Computed values

δ′-Ti2N, (110) surface, 10.2 Å thick | r2SCAN meta-GGA | total DOS at the Fermi energy 0.669 states/eV per atom